compound; space group; method; result
tetragonal AlLa5Te4; I4/m, tetragonal; r2SCAN+rVV10; "shear modulus μ 29.0 GPa; E 74.0 GPa; Poisson's ratio 0.28; mass density 6.05 g/cc; bulk modulus (K) 55.7 GPa; universal anisotropy index (5G_V/GR + KV/KR − 6) 2.7"
Mg3Pt2Ag; Cmmm; r2SCAN meta-GGA; "intensity reflection coefficient at 450 nm 67 %; intensity reflection coefficient at 550 nm 68 %; intensity reflection coefficient at 633 nm 71 %; intensity reflection coefficient at 650 nm 71 %"